Task: estimate the DFT (PBEsol) result for Y3UBi4 in Pm-3m, No. 221.
Answer: energy of mixing from UBi and YBi in the Fm-3m structure 10.44 meV/atom, Poisson's ratio (Hill average) 0.292, longitudinal speed of sound in a polycrystal 3.305 km/s, transverse speed of sound in a polycrystal 1.792 km/s and elastic Debye temperature 190.8 K

Q: What does DFT (PBEsol) give for YUBi2 in P4/mmm (remark: doubtful)?
A: The energy of mixing from UBi and YBi in the Fm-3m structure is 8.322 meV/atom.